Simulation summary

Formula & System & Functional & Remark & Minimum pseudocubic lattice parameter [Å] & Pseudocubic lattice parameter bpc, with apc ≤ bpc ≤ cpc [Å] & Largest pseudocubic lattice parameter [Å] \\
\hline
HfO2 in the antipolar orthorhombic phase, space group Pbca (No. 61) & clamped to the polar phase's (111) plane at +1% biaxial strain, in its own lowest orientation & r²SCAN+rVV10 & not checked against measurements & 5.023 & 5.066 & 5.245 \\